Computed values

- ordered Hf$_{0.5}$Zr$_{0.5}$O$_{2}$ (Pc, No. 7), tungsten atom occupying a hafnium lattice site complexed with a scandium atom occupying a hafnium lattice site, polar orthorhombic phase, Hf and Zr in alternate (001) planes, charge 0, spin 1/2, about C1 symmetry, nucleus: Hf with 7 O at 2.03 to 2.26 Å, 3.8 Å from the atom with the most spin: r2SCAN on HSE06 geometries site spin magnetisation (Voronoi-cell integration) 0.003 electrons
- bare C54-TiSi2(001), C atom (bonded to 3 H, and to Si of the surface) of intact adsorbed CH3, coverage 0.64 per nm²: r2SCAN ΔSCF on r2SCAN+rVV10 geometries (remark: its lab check passed, but had no case like this; the thin slab distorts; the surface is metastable, as it has a lower form) C 1s binding energy (referenced to the Fermi level, calibrated to one measured line) 284.32 eV
- 4H-SiC (P63mc), Ga on Si's site next to interstitial C, in its lowest form at each charge: DFT-r2SCAN (remark: not checked against measurements) minimum principal component of the elastic dipole tensor, charge state +1, Fermi level at the valence band maximum (positive for expansion) 15.9 eV, middle eigenvalue of the elastic dipole tensor, charge state +1, E$_{F}$ at the valence band maximum (positive for lattice expansion) 19.1 eV, elastic dipole tensor, max. principal value (q = +1, E$_{F}$ at VBM, > 0 for expansion) 28.6 eV
- amorphous 2:3:1 indium-gallium-zinc oxide, In atom (bonded to 6 O; 2.80 Å from the defect) at interstitial H (charge +1; as a hydroxyl; nearest metals Ga at 2.5 Å, Ga at 2.6 Å, Ga at 2.6 Å, Zn at 2.7 Å and In at 2.8 Å): HSE06 on r2SCAN geometries (remark: such values missed their lab check, which had only other elements; a learned potential made the glass) ¹¹⁵In C_Q 262 MHz
- thermal ALD of NbSi2 on Si-terminated NbSi2(10-12) from NbH3Cp2, then Si3H8, doses: 10 Pa for 2 s then 100 Pa for 10 s, with 5 s purges: a mean-field microkinetic model on r2SCAN+rVV10//rev-vdW-DF2 (worse than guessing on published processes) (remark: this model missed its lab check; the model has no sink for the precursor's carbon, so any that stays limits growth; saturation is unsure, as dense layers rebuild the surface; no growth of NbSi2; that may be false, as this functional puts deposition too far uphill) net growth per cycle (GPC) of Nb at 100 °C 0.00 atoms/nm², net growth per cycle (GPC) of Si at 100 °C 0.00 atoms/nm²
- reaction Ru(chd)(CO)3* → Ru(chd)(CO)2* + CO* on Al-terminated RuAl(100) precovered with 16.1 H per nm², 1.61 nm² cell, chd: 1,3-cyclohexadiene: r2SCAN+rVV10//rev-vdW-DF2 (remark: the same calculation in rev-vdW-DF2 missed its lab check on clean surfaces' barriers; the saddle has no imaginary mode on a rigid slab; the saddle is mainly another motion than the bond's breaking; the top lies below the separated reactants or products) activation barrier relative to the adsorbed reactant -0.38 eV, transition-state energy referenced to the vapour-phase reactant -2.51 eV, coverage-induced shift of the transition-state energy from its clean-surface value, both relative to the gas phase -1.62 eV
- additional Mn atom in organosilicate glass (SiCOH) with a 25% fraction of CH$_{2}$ bridging groups, cell average, taking the minimum-energy configuration from each cell: r2SCAN+rVV10 on r2SCAN geometries (remark: not checked against measurements; the glass is a bond-switching model) (+1/+2) thermodynamic transition level above the valence band edge 2.00 eV, (0/+1) thermodynamic transition level above the valence band edge 2.26 eV
- amorphous 3:2:1 indium-gallium-zinc oxide, In atom (bonded to 5 O; to 6 O without the defect; 2.50 Å from the defect) at an O vacancy (charge +2; the missing O was bonded to 4 In; nearest metals In at 2.2 Å, In at 2.4 Å, In at 2.5 Å, In at 2.5 Å and In at 3.0 Å): LAK on r2SCAN geometries (remark: such values missed their lab check, which had only other elements; a learned potential made the glass) ¹¹⁵In C_Q -290 MHz